DFT results

[one-shot HSE06 on r2SCAN+rVV10 orbitals and geometries] a free-standing (001) film of 6 cation layers cut from monoclinic (P21/c) Hf0.5Zr0.5O2, Hf and Zr in alternate planes, with 4 H2O taken up on each face per 27 Å² cell (remark: not checked against measurements; some molecules are loosely bound and turn easily; sensitive to the arrangement of H; the k-mesh can miss a band edge): electron affinity (from the bulk band edge, face with the lower vacuum level) = 1.92 eV
[HSE06 on r2SCAN+rVV10 geometries] vacuum-separated ZrO2 (101) slab containing 8 cation planes and constructed from the non-centrosymmetric orthorhombic structure (space group Pca2_1), ε_biaxial = +1.5%, bare slab, polar axis ∥ [001] (remark: not checked against measurements; it may have no barrier to the lower form; only metastable; the k-mesh can miss a band edge): electron affinity (polarization's positive face) = 1.97 eV, electron affinity (polarization's negative face) = 3.28 eV, calculated band gap (counting any surface states) = 3.88 eV